{"formula": "baddeleyite-type HfO2", "case": "S-for-O substitution paired with the Cu interstitial, charge +2, spin 1/2, on the O site with 3 Hf at a mean 2.08 Å, about C1 symmetry", "xc": "DD-PBE0 on HSE06 geometries", "total net spin on copper atoms [electrons]": 0.55, "total net spin on hafnium atoms [electrons]": -0.01, "total net spin on oxygen atoms [electrons]": 0.32, "total net spin on sulfur atoms [electrons]": 0.14}